DFT results

crystal, symmetry, case, theory, surface energy γ [J/m2]
hexagonal RuIr intermetallic, #187, "(11-20)-oriented surface, 8.1 Å film", MACE-MPA-0 (machine-learned potential), 3.12
orthorhombic TaMo intermetallic, #65, "(100)-oriented surface, 6.5 Å film", PBE, 3.32